With r²SCAN, we obtain for Cu2ZnAlSe4 (space group I-42m) a Cu-3d N(E_F) per eV per Cu atom of 1.03, a Zn-3d N(E_F) per eV per Zn atom of 0.027, an Al-3p N(E_F) per eV per Al atom of 0.040 and a Se-4p N(E_F) per eV per Se atom of 0.75. With r²SCAN, we obtain for Zr2Zn16Al (space group R3m) a Zr-4d N(E_F) per eV per Zr atom of 1.03, a Zn-3d N(E_F) per eV per Zn atom of 0.006 and an Al-3p N(E_F) per eV per Al atom of 0.17. Calculations on rhombohedral Ti2Mn3Co (space group R-3m) with r²SCAN yield a Ti-3d N(E_F) per eV per Ti atom of 0.53, a Mn-3d N(E_F) per eV per Mn atom of 0.70 and a Co-3d N(E_F) per eV per Co atom of 0.56. With r²SCAN, we obtain for orthorhombic LaMg7Zn5 (space group Imm2) a La-5d N(E_F) per eV per La atom of 0.80, a La-4f N(E_F) per eV per La atom of 0.085 and a Zn-3d N(E_F) per eV per Zn atom of 0.004. With r²SCAN, we obtain for tetragonal SrAu6Ge4 (space group I-42m) a Sr-4d N(E_F) per eV per Sr atom of 0.25, an Au-5d N(E_F) per eV per Au atom of 0.073, a Ge-4s N(E_F) per eV per Ge atom of 0.044 and a Ge-4p N(E_F) per eV per Ge atom of 0.33. Calculations on orthorhombic Nb3Ir5 (space group Cmmm) with r²SCAN yield a Nb-4d N(E_F) per eV per Nb atom of 0.79 and an Ir-5d N(E_F) per eV per Ir atom of 0.42. Calculations on Li2BaSi (space group Pmmn) with r²SCAN yield a Ba-5d N(E_F) per eV per Ba atom of 0.11 and a Si-3p N(E_F) per eV per Si atom of 0.16. Calculations on monoclinic ZrIn5 (space group Cm) with r²SCAN yield a Zr-4d N(E_F) per eV per Zr atom of 0.98, an In-5s N(E_F) per eV per In atom of 0.098 and an In-5p N(E_F) per eV per In atom of 0.26. With r²SCAN, we obtain for tetragonal Zn5Ga4 (space group I4/mmm) a Zn-3d N(E_F) per eV per Zn atom of 0.009, a Ga-4s N(E_F) per eV per Ga atom of 0.14 and a Ga-4p N(E_F) per eV per Ga atom of 0.34. Calculations on monoclinic La3Pd4Ag2 (space group C2/m) with r²SCAN yield a La-5d N(E_F) per eV per La atom of 0.85, a La-4f N(E_F) per eV per La atom of 0.065, a Pd-4d N(E_F) per eV per Pd atom of 0.12 and an Ag-4d N(E_F) per eV per Ag atom of 0.053. Calculations on rhombohedral CaNiSi2 (space group R-3m) with r²SCAN yield a Ca-3d N(E_F) per eV per Ca atom of 0.28, a Ni-3d N(E_F) per eV per Ni atom of 0.22 and a Si-3p N(E_F) per eV per Si atom of 0.24. Calculations on rhombohedral BaLa2Rh9 (space group R-3m) with r²SCAN yield a Ba-5d N(E_F) per eV per Ba atom of 0.30, a La-5d N(E_F) per eV per La atom of 0.22, a La-4f N(E_F) per eV per La atom of 0.045 and a Rh-4d N(E_F) per eV per Rh atom of 1.09. With r²SCAN, we obtain for tetragonal Ag6AuIn (space group P4/mmm) an Ag-4d N(E_F) per eV per Ag atom of 0.045, an Au-5d N(E_F) per eV per Au atom of 0.061, an In-5s N(E_F) per eV per In atom of 0.11 and an In-5p N(E_F) per eV per In atom of 0.52. Calculations on Ni2P5O15 (space group P2/c) with r2SCAN+U yield a Ni-3d N(E_F) per eV per Ni atom of 0.96, a P-3p N(E_F) per eV per P atom of 0.014 and an O-2p N(E_F) per eV per O atom of 0.36. With r²SCAN, we obtain for tetragonal LaY2Mg3 (space group P4/mmm) a La-5d N(E_F) per eV per La atom of 1.85, a La-4f N(E_F) per eV per La atom of 0.18 and an Y-4d N(E_F) per eV per Y atom of 1.75. With r2SCAN+rVV10, we obtain for orthorhombic Sn2GeTe3 (space group Immm) a Sn-5s N(E_F) per eV per Sn atom of 0.00, a Sn-5p N(E_F) per eV per Sn atom of 0.002, a Ge-4s N(E_F) per eV per Ge atom of 0.00, a Ge-4p N(E_F) per eV per Ge atom of 0.021, a Te-5s N(E_F) per eV per Te atom of 0.001 and a Te-5p N(E_F) per eV per Te atom of 0.001. Calculations on tetragonal KPu2F6 (space group I4/mmm) with r2SCAN+U yield a Pu-6d N(E_F) per eV per Pu atom of 0.034, a Pu-5f N(E_F) per eV per Pu atom of 3.00 and a F-2p N(E_F) per eV per F atom of 0.018. Calculations on monoclinic Ti3Nb2Mo (space group P2_1/m) with r²SCAN yield a Ti-3d N(E_F) per eV per Ti atom of 1.07, a Nb-4d N(E_F) per eV per Nb atom of 0.86 and a Mo-4d N(E_F) per eV per Mo atom of 0.56. With r²SCAN, we obtain for Ba2Ag3In4Ga (space group P-4m2) a Ba-5d N(E_F) per eV per Ba atom of 0.65, an Ag-4d N(E_F) per eV per Ag atom of 0.059, an In-5s N(E_F) per eV per In atom of 0.047, an In-5p N(E_F) per eV per In atom of 0.63, a Ga-4s N(E_F) per eV per Ga atom of 0.053 and a Ga-4p N(E_F) per eV per Ga atom of 0.32. Calculations on tetragonal Y4ZrP5 (space group I4/mmm) with r²SCAN yield an Y-4d N(E_F) per eV per Y atom of 0.18, a Zr-4d N(E_F) per eV per Zr atom of 0.63 and a P-3p N(E_F) per eV per P atom of 0.077. Calculations on Ba3Sn2Ge4 (space group C2/m) with r²SCAN yield a Ba-5d N(E_F) per eV per Ba atom of 0.064, a Sn-5s N(E_F) per eV per Sn atom of 0.006, a Sn-5p N(E_F) per eV per Sn atom of 0.035, a Ge-4s N(E_F) per eV per Ge atom of 0.013 and a Ge-4p N(E_F) per eV per Ge atom of 0.046. Calculations on orthorhombic BaYNiS3 (space group Cmcm) with r²SCAN yield a Ba-5d N(E_F) per eV per Ba atom of 0.028, an Y-4d N(E_F) per eV per Y atom of 0.082, a Ni-3d N(E_F) per eV per Ni atom of 0.93 and a S-3p N(E_F) per eV per S atom of 0.067. With r²SCAN, we obtain for hexagonal Ti4CuAlN2 (space group P-6m2) a Ti-3d N(E_F) per eV per Ti atom of 0.81, a Cu-3d N(E_F) per eV per Cu atom of 0.21, an Al-3p N(E_F) per eV per Al atom of 0.12 and a N-2p N(E_F) per eV per N atom of 0.053. Calculations on monoclinic Ca4Au5Ge2 (space group P2/m) with r²SCAN yield a Ca-3d N(E_F) per eV per Ca atom of 0.30, an Au-5d N(E_F) per eV per Au atom of 0.071, a Ge-4s N(E_F) per eV per Ge atom of 0.035 and a Ge-4p N(E_F) per eV per Ge atom of 0.50.